DFT results

According to r2SCAN meta-GGA, CaZn<sub>2</sub>Sb<sub>2</sub>(10-11) surface (P-3m1) (t<sub>film</sub> = 6.8 Å) has a surface energy σ of 0.3 J/m².
At the PET-MAD-S 1.6 (machine-learned potential) level, the (010) surface of V7Ru5 (Cmmm) (12.6 Å film) shows a surface energy σ of 2.5 J/m².
At the DFT-LDA level, the (100) surface of CdSe (Pmmn) (8.6 Å film) (remark: doubtful: it includes the strain energy of another functional's geometry) shows a surface energy σ of 0.4 J/m².
According to PET-OMat-S (machine-learned potential), VRuCoGa(110) surface (P4mm) (t<sub>film</sub> = 6.3 Å) has a surface energy σ of 1.8 J/m².
At the DFT (PBEsol) level, Zr<sub>6</sub>CuTe<sub>2</sub>(10-10) surface (P-62m) (t<sub>film</sub> = 13.1 Å) shows a surface energy σ of 1.5 J/m².
At the r2SCAN meta-GGA level, WMo<sub>4</sub>Si<sub>3</sub>(101) surface (I4/mcm) (t<sub>film</sub> = 6.6 Å) shows a surface energy σ of 2.5 J/m².
According to HSE06 hybrid DFT, Ir<sub>2</sub>Rh(001) surface (I4<sub>1</sub>/amd) (t<sub>film</sub> = 22.9 Å) (remark: doubtful: it includes the strain energy of another functional's geometry) has a surface energy σ of 3.0 J/m².
According to rev-vdW-DF2, the (11-20) surface of BaYZn2Ge2 (P-3m1) (8.5 Å film) (remark: doubtful: it includes the strain energy of another functional's geometry) has a surface energy σ of 1.0 J/m².
At the mBEEF level, Ge<sub>2</sub>Te<sub>3</sub>(11-20) surface (R-3m) (t<sub>film</sub> = 10.1 Å) (remark: doubtful: it includes the strain energy of another functional's geometry) shows a surface energy σ of 0.2 J/m².
According to r2SCAN meta-GGA, GdZnAsO(100) surface (P4/nmm) (t<sub>film</sub> = 7.9 Å) has a surface energy σ of 1.0 J/m².
At the HSE06 hybrid DFT level, the (001) surface of MgIn2 (C2/c) (20.6 Å film) (remark: doubtful: it includes the strain energy of another functional's geometry) shows a surface energy σ of 0.6 J/m².
At the LDA+U level, the (110) surface of Rb2VF2Cl4 (C2/m) (5.6 Å film) (remark: doubtful: it includes the strain energy of another functional's geometry) shows a surface energy σ of 0.1 J/m².